Simulation summary

Q: What does r2SCAN give for ZnIr2B (space group P63/mmc, no. 194)?
A: The elastic constant (C11) is 475 GPa, the elastic constant (C12) is 137 GPa, the elastic constant (C13) is 167 GPa, the elastic constant (C33) is 424 GPa and the elastic constant (C44) is 47.2 GPa.

Q: What does r2SCAN+U give for CoNaF3 (space group Cmcm, no. 63)?
A: The elastic constant (C11) is 146 GPa, the elastic constant (C12) is 43.6 GPa, the elastic constant (C13) is 35.5 GPa, the elastic constant (C22) is 90.9 GPa, the elastic constant (C23) is 56.0 GPa and the elastic constant (C33) is 145 GPa.

Task: estimate the r2SCAN+rVV10 result for BiAsSe (space group Pnma, no. 62).
Answer: elastic constant (C44) 21.9 GPa, elastic constant (C55) 18.6 GPa and elastic constant (C66) 40.4 GPa

Task: estimate the r2SCAN result for Sc3YSe4 (space group Cmmm, no. 65).
Answer: elastic constant (C11) 141 GPa, elastic constant (C12) 26.2 GPa, elastic constant (C13) 92.0 GPa, elastic constant (C22) 209 GPa, elastic constant (C23) 26.4 GPa and elastic constant (C33) 140 GPa

Q: What does r2SCAN give for Mg3Pd (space group P63/mmc)?
A: The elastic constant (C11) is 97.7 GPa, the elastic constant (C12) is 58.3 GPa, the elastic constant (C13) is 37.1 GPa, the elastic constant (C33) is 114 GPa and the elastic constant (C44) is 13.3 GPa.

Task: estimate the r2SCAN result for BaLaPd2Sn4 (space group Amm2).
Answer: elastic constant (C44) 29.2 GPa, elastic constant (C55) 37.6 GPa and elastic constant (C66) 30.1 GPa

Q: What does r2SCAN+rVV10 give for V3TaSe8 (space group R-3m, no. 166)?
A: The elastic constant (C11) is 93.9 GPa, the elastic constant (C12) is 37.3 GPa, the elastic constant (C13) is 11.7 GPa, the elastic constant (C33) is 44.5 GPa, the elastic constant (C44) is 8.4 GPa and the elastic constant (C14) is 0.8 GPa.

Task: estimate the r2SCAN result for LaY3Al2 (space group Pmc21).
Answer: elastic constant (C44) 14.2 GPa, elastic constant (C55) 42.3 GPa and elastic constant (C66) 38.9 GPa

Task: estimate the r2SCAN result for VNi2AgS4 (space group P-42m, no. 111).
Answer: elastic constant (C11) 93.7 GPa, elastic constant (C12) 18.3 GPa, elastic constant (C13) 17.6 GPa, elastic constant (C33) 71.4 GPa, elastic constant (C44) 4.8 GPa and elastic constant (C66) 14.4 GPa

Q: What does r2SCAN+U give for MnRb3F7 (space group P4/mbm, no. 127)?
A: The elastic constant (C11) is 36.3 GPa, the elastic constant (C12) is 27.9 GPa, the elastic constant (C13) is 22.5 GPa, the elastic constant (C33) is 59.6 GPa, the elastic constant (C44) is 21.3 GPa and the elastic constant (C66) is 20.0 GPa.

Q: What does r2SCAN+rVV10 give for Al2Mg2Te2Se3 (space group P-3m1, no. 164)?
A: The elastic constant (C11) is 86.4 GPa, the elastic constant (C12) is 28.9 GPa, the elastic constant (C13) is 12.2 GPa, the elastic constant (C33) is 48.9 GPa, the elastic constant (C44) is 12.4 GPa and the elastic constant (C14) is 2.2 GPa.

Task: estimate the r2SCAN result for AlGa3Sc3 (space group C2/m, no. 12).
Answer: elastic constant (C11) 157 GPa, elastic constant (C12) 63.1 GPa, elastic constant (C13) 42.6 GPa, elastic constant (C22) 139 GPa, elastic constant (C23) 62.3 GPa and elastic constant (C33) 147 GPa